Calculated properties

BiSbTe3 in P2/m, no. 10, Y on the Sb site, ordered phase of the alloy | r2SCAN+rVV10 with HSE06 band edges (remark: this method missed its lab check) | only stable charge: 0.00 e
m-HfO2, Sc on the Hf site next to Nb on the Hf site, ground-state configuration in each charge state | HSE06 hybrid DFT (remark: the supercell may bias an open shell's anisotropy; not checked against measurements) | change in formation energy at a hydrostatic volume change of -1.5% (charge -1, Fermi level at the valence band top): -7 meV | change in formation energy at a hydrostatic volume change of +1.5% (charge -1, Fermi level at the valence band top): 26 meV | change in formation energy at -2% biaxial strain in the (001) plane (charge -1, Fermi level at the valence band top): 6 meV | change in formation energy at +2% biaxial strain in the (001) plane (charge -1, Fermi level at the valence band top): 7 meV | change in formation energy at -1% strain under uniaxial stress along [100] (charge -1, Fermi level at the valence band top): 31 meV | change in formation energy at +1% strain under uniaxial stress along [100] (charge -1, Fermi level at the valence band top): -29 meV
planar-constrained hexagonal h-GaN with 16.7% of the cations replaced by Zn and 16.7% by Sn, cell and ions relaxed to zero stress, single Ga32Zn8Sn8N48 SQS cell | r2SCAN+rVV10 | effective coordination number of N: 3.6 | mean bond length of N: 1.977 Å
(Al, P)-codoped t-Hf0.5Zr0.5O2 (P42/nmc) with dopants on 3.12% and 3.12% of cation sites, respectively, cell and ions relaxed to zero stress, single Hf15Zr15AlPO64 SQS cell | r2SCAN+rVV10 (remark: not checked against measurements; the tetragonal cell is distorted, and is tetragonal only on average; the cell is held, and may deform if free) | mean optical permittivity: 4.81
SiH4* → SiH3* + H* on CoSi2(111), Si-terminated, 1.3 iPr-amd nm⁻² precoverage, 1.49 nm² cell, iPr-amd: N,N'-diisopropylacetamidinate | harmonic transition-state theory on rev-vdW-DF2 (remark: this method missed its lab check on clean surfaces' barriers) | log10 of the forward rate constant in s⁻¹ (200 °C): 5.3 | log10 of the forward rate constant in s⁻¹ (300 °C): 6.3 | log10 of the forward rate constant in s⁻¹ (400 °C): 7.1 | log10 of the backward rate constant in s⁻¹ (300 °C, per site at unit coverages): 0.9 | log10 of the reaction probability per collision from the gas (300 °C, if the layer doesn't block it): -5.5
Ta in Im-3m, randomly placed Cu atoms on Ta sites, 6.0 per 100 lattice sites | r2SCAN on PBEsol geometries | density of states at the Fermi level: 1.1 states/(eV atom)
amorphous SiO2 with a surface OH density of 4.1 nm⁻², band of the C-C stretch of CH3 bonded to C (mixed with the N-C stretch of CH3 bonded to N; N-C stretch of CH2 bonded to C and N; the higher in wavenumber of 2 such; one mode per cell) at the reacting site after the step O-H* + (O)2Hf(NEtMe)2* → (O)3Hf(NEtMe)* + HNEtMe (earlier: Hf(NEtMe)4 binds at O-H and loses NEtMe as HNEtMe, then the grafted group loses NEtMe as HNEtMe to another O-H), A_cell = 1.5 nm² | r2SCAN+rVV10 (remark: not checked against measurements; one small patch, and a learned potential made the glass; the product may have lower forms) | infrared intensity (per cell, field normal to the surface): 54 km/mol
the gas-phase dissociative electron attachment e⁻ + ZrF4(CO) → ZrF3(CO) + F⁻ | CCSD(T)//ωB97X-D3(BJ) (remark: not checked against measurements) | thermochemical threshold energy at 0 K: 3.31 eV
a-InGaZnO4 (low density, 5.53 g/cc), O atom (bonded to 2 In and 1 Ga; to 3 In and 1 Ga without the defect; 2.91 Å from the defect) at an O vacancy with one H 2.6 Å away (charge -1; as H on metal; the missing O was bonded to 2 In and 1 Zn; the metals nearest to the vacant site are In at 1.5 Å, In at 1.9 Å, Zn at 3.3 Å, Zn at 3.4 Å and Zn at 3.5 Å) | HSE06 on r2SCAN geometries (remark: such values missed their lab check; a learned potential made the glass; the structure isn't a minimum in HSE06; metals trap two of the electrons, and in HSE06 such forms are almost never as stable as charge +1) | quadrupole coupling C_Q of ¹⁷O: 4.94 MHz
Zr at the hcp Ru (21-31) twin grain boundary, one solute per 0.93 nm² of boundary area | RPBE (remark: the same calculation in r2SCAN missed its lab check) | segregation energy from a substitutional site in bulk Ru (negative if bound) (most stable site): -1.20 eV
the gas-phase protolysis Ga(C2H5)(CH3O)2 + CH3OH → Ga(CH3O)3 + C2H6 | CCSD(T)//ωB97X-D3(BJ) | reaction enthalpy at 298 K: -57.0 kJ/mol
gas-phase ion-pair formation e⁻ + PtMe2(PMe3) → PtMe2⁻ + PMe3⁺ + e⁻ | B2GP-PLYP-D3(BJ)//ωB97X-D3(BJ) (remark: not checked against measurements) | thermochemical threshold energy at 0 K: 8.78 eV
rock salt ZnO with Y on 8.33% of the cation sites and compensating vacancies on 4.17% of the cation sites, stress-free, one quasi-random Zn42Y4O48 cell | r2SCAN+rVV10 | effective coordination number of Zn: 5.8 | mean bond length of Zn: 2.126 Å | effective coordination number of Y: 5.7 | mean bond length of Y: 2.236 Å | effective coordination number of O: 5.6 | mean bond length of O: 2.134 Å
non-crystalline In–Ga–Zn oxide with [In]:[Ga]:[Zn] = 1:3:2, In atom (bonded to 6 O; 2.78 Å from the defect) at interstitial H (charge -1; as a hydroxyl; nearest metals Ga at 2.3 Å, Zn at 2.4 Å, Zn at 2.7 Å, In at 2.8 Å and Ga at 2.8 Å) | r2SCAN meta-GGA (remark: not checked against measurements; a learned potential made the glass; metals trap two of the electrons, and in HSE06 such forms are almost never as stable as charge +1; includes a lasting rearrangement of the glass; without the cell's charged background, about 0.2 eV higher per unit of positive charge; with the core hole its sign may differ) | initial-state In 1s binding-energy shift (relative to its element's mean in the defect-free film): -0.02 eV | initial-state In 1s binding-energy shift (relative to the same atom without the defect): -0.26 eV
amorphous La2Si2O7, reaction La-O + H2S → La-SH + H-O of one molecule with one La-O bond, at one 2.43 Å bond picked as typical, with the attacked La bonded to 6 O, and the leaving O to 1 Si and 2 La at angles of 116° and 136° to the bond, with the molecule beside it, before it reacts | r2SCAN+rVV10 (remark: a learned potential made the glass; other bonds change too) | Bader charge of the attacked La: 2.22 e | Bader charge of the leaving O: -1.53 e | Bader charge of the molecule's S: 0.01 e | Bader charge of the transferred H: 0.02 e
AlN(0001) with 3/4 ML of F (1 ML = one per top-layer Al atom), C atom (bonded to 3 H and N; C-N 1.51 Å) of intact adsorbed SiMe3(NMe2), θ = 1.00 nm⁻² | r2SCAN ΔSCF on r2SCAN+rVV10 geometries (remark: not checked against measurements; the slab has an unscreened polarization field; a bond of the surface opens) | core-level C 1s binding-energy shift (relative to C bonded to 3 H and N in gaseous SiMe3(NMe2)): 0.40 eV | initial-state part of the C 1s shift (relative to C bonded to 3 H and N in gaseous SiMe3(NMe2)): 1.83 eV | final-state (screening) part of the C 1s shift (relative to C bonded to 3 H and N in gaseous SiMe3(NMe2)): -1.43 eV
the transition state of the gas-phase abstraction Ru(cymene)(tmm) + F → Ru(cyclo[C(CH(CH3)2)CHCHC(CH2)CHCH])(tmm) + HF, doublet path; cymene: p-cymene, tmm: trimethylenemethane | ωB97X-D3(BJ) | magnitude of the imaginary frequency: 1257 cm-1 | Ru-F distance (additional bond between the two reactants): 2.70 Å | Ru-F Mayer bond order (additional bond between the two reactants): 0.19 | total Hirshfeld charge on the first reactant's atoms: 0.33 e | net spin population on the first reactant's atoms: 0.92
4H-SiC(0001)–H (one H per topmost Si) after I substitution at 3.1 sites per nm², A = 0.98 nm² per surface cell | r2SCAN+rVV10 (remark: on the hexagonally stacked one of this polytype's two terraces) | mean Bader charge (added I bonded to 1 Si): -0.56 e | mean I-Si bond length (added I bonded to 1 Si): 2.482 Å
InAl3P4 in P-43m, no. 215, Be on the Al site, ordered compound, μ_i set to the pure elements | r2SCAN with HSE06 band edges (remark: not checked against measurements) | formation energy with Fermi level in mid gap: 1.12 eV | most stable charge with Fermi level in mid gap: -1 e
Mo(C6H6)(CO)3 on the (110) surface of molybdenum precovered with 9.1 NH species per nm², lateral cell area: 1.75 nm² | r2SCAN+rVV10//rev-vdW-DF2 (remark: the same calculation in rev-vdW-DF2 missed its lab check on clean surfaces; the layer rearranges into a lower form than its reference; it may split as it lands) | change in adsorption energy from the clean surface (positive if weaker): 1.55 eV
gaseous TiCl(OH), name: chloro(hydroxo)titanium | binary-encounter-Bethe (BEB) theory on G0W0 levels//ωB97X-D3(BJ) (remark: not checked against measurements) | electron-impact ionization rate coefficient (Maxwellian electrons, kT = 2 eV): 4.1e-16 m³/s | electron-impact ionization rate coefficient (Maxwellian electrons, kT = 3 eV): 2.8e-15 m³/s | electron-impact ionization rate coefficient (Maxwellian electrons, kT = 5 eV): 1.6e-14 m³/s | electron-impact ionization rate coefficient (Maxwellian electrons, kT = 10 eV): 7.5e-14 m³/s
non-crystalline In–Ga–Zn oxide with [In]:[Ga]:[Zn] = 3:1:1, In atom (neighbours O at 2.10, 2.11, 2.20 and 2.21 Å; H at 1.82 Å; nearest metal In at 3.24 Å; 1.82 Å from the defect) at an O vacancy with one H 3.9 Å away (charge +1; as H on metal; the missing O was bonded to 1 In and 3 Zn; the metals nearest to the vacant site are Zn at 2.0 Å, Zn at 2.1 Å, Zn at 2.4 Å, In at 2.5 Å and In at 3.0 Å) | LAK on r2SCAN geometries (remark: such values missed their lab check, which had only other elements; a learned potential made the glass) | quadrupole coupling C_Q of ¹¹⁵In: -116 MHz | field-gradient asymmetry η: 0.71
rock-salt MgO with 4 Ba for Mg in 16 formula units, one quasi-random cell, stress-free, space group P1, pseudocubic axes a ≤ b ≤ c, single domain at 0 K and fixed strain | r2SCAN+rVV10 with PBEsol's Born charges and ε∞ (remark: not checked against measurements; the rock-salt cell is probably only metastable; the rock-salt cell is partly reconstructed; r2SCAN+rVV10 misses the rise in permittivity seen in real (Be,Mg)O films) | permittivity between fields of ±1 MV/cm (along c): 14.1 | polarization induced by 1 MV/cm (along c, in the stiffer sense): 1.13 μC/cm² | energy density stored at 1 MV/cm (along c, in the stiffer sense): 0.56 J/cm³ | polarization induced by 1 MV/cm (along c, in the softer sense): 1.19 μC/cm² | energy density stored at 1 MV/cm (along c, in the softer sense): 0.61 J/cm³
Rh(100) surface carrying 7.0 adsorbed iodine atoms per nm², with no termination before adsorption, removal of one surface atom as Rh(g), A = 1.15 nm² per surface cell | r2SCAN+rVV10 (remark: not checked against measurements; an upper bound; r2SCAN+rVV10's magnetism here may be an artefact) | removal energy (at the easiest site found, with any ligands taken from the surface): 6.00 eV
gaseous Si(OMe)2(OiPr), name: isopropoxodimethoxosilicon | binary-encounter-Bethe (BEB) theory on G0W0 levels//ωB97X-D3(BJ) (remark: not checked against measurements) | electron energy at the peak of the ionization cross section: 78 eV
unsupported 3-cation-layer Hf0.5Zr0.5O2 (011) slab cleaved from the antipolar Pbca phase, indexing cell: 10.0 × 5.2 × 5.1 Å, cation order: alternating Hf/Zr planes, adsorbates: none | LDA on r2SCAN+rVV10 geometries (remark: not checked against measurements; the film left that phase as it relaxed, and what it became depends on the search) | magnitude of the difference between its faces' vacuum levels: 0.02 eV
surface reaction AlH2I* → AlHI* + H* over θ-CuAl2(101) (Al/Cu termination) | optB88-vdW//rev-vdW-DF2 (remark: this method puts whole depositions too far uphill) | reaction energy (each species adsorbed separately): -0.10 eV
MgF2(110) surface, ligand transfer F* + SiCl4 → Cl* + SiFCl3, which hands Cl to a top Mg atom (originally bonded to 5 F), A = 1.58 nm² per surface cell | r2SCAN+rVV10 (remark: not checked against measurements) | adsorption energy before reaction (negative if bound): -0.73 eV | reaction energy (from the separated reactants to the adsorbed products, before desorption): -0.42 eV
2H-WSe2 (P63/mmc) with Cl on 1% of the Se sites (3.2×10²⁰ cm⁻³), bulk layered crystal, periodic array of neutral dopants, at the undoped r2SCAN+rVV10 lattice | r2SCAN on r2SCAN+rVV10 geometries (remark: not checked against measurements) | change from spin-orbit coupling in the Fermi level's depth in the band (undoped host with as many electrons in rigid bands): -0.003 eV
Ti2CN in I4_1/amd, no. 141, bound F–vacancy pair, with the vacancy on the C site, | r2SCAN meta-GGA (remark: not checked against measurements; the lowest interstitial has a host atom off its site, which may take a high barrier to reach; in the undisturbed crystal it would dissolve less, bind to vacancies much more strongly and perhaps move faster; the lone vacancy reconstructs, with one N atom moved from its own site to a site of C) | log10 of the vacancies per host atom needed to trap half of the F (100 °C): -68.7 | log10 of the vacancies per host atom needed to trap half of the F (400 °C): -38.1 | log10 of the vacancies per host atom needed to trap half of the F (800 °C): -23.9
β-Si3N4(0001) (6.0 OH/nm², 6.0 NH/nm²), surface O atom (bonded to H and Si, and to Ga of the adsorbate; donating an H bond to N; level with the adsorbate-free surface's top heavy atom) beside intact adsorbed GaEt3, θ = 0.67 nm⁻² | PBEsol ΔSCF on r2SCAN+rVV10 geometries (remark: its lab check passed, but had no case like this; the surface is metastable, as it has a lower form) | core-level O 1s binding energy (from the vacuum level of the adsorbate-free surface, calibrated to one measured line): 537.92 eV
amorphous Ga-Zn-O with Ga:Zn = 1:5, Zn atom (bonded to 4 O; 3.45 Å from the defect) at interstitial H (charge +1; as a hydroxyl; nearest metals Zn at 2.4 Å, Zn at 2.5 Å, Zn at 2.5 Å, Zn at 2.6 Å and Zn at 2.6 Å) | HSE06 on r2SCAN geometries (remark: such values missed their lab check; a learned potential made the glass) | quadrupole coupling C_Q of ⁶⁷Zn: 30.7 MHz